DFT results

Q: What does GGA-PBEsol give for CaCd2ZnTe4 [R3m] (remark: doubtful)?
A: The ε_∞ (isotropic average) is 7.661 and the orientationally averaged refractive index in the long-wavelength limit is 2.768.

Task: estimate the GGA-PBEsol result for HfOSTi [P-3m1].
Answer: formation enthalpy -1.9 eV per atom